First-principles data

When the (100) face of GaAlO3 (Pmn21) (slab thickness = 10.7 Å) is calculated with DFT (PBE) (remark: doubtful: the cells may differ in a second way, such as a distortion that only some of them made, so their differences needn't come from the stated change), the VBM depth below vacuum is 6.82 eV.

When the (10-10) face of Pb2SSe (R-3m) (slab thickness = 6.1 Å) is calculated with DFT (LDA), the VBM depth below vacuum is 4.58 eV.

We ran HSE06@PBE on a 2D slab of CdZnCl4 (C2/m) (3 ML) and found that its VBM depth below vacuum is 8.75 eV.

When the (11-20) face of magnesium dioxide (R-3m) (slab thickness = 6.3 Å) is calculated with DFT (r2SCAN), the VBM depth below vacuum is 5.01 eV.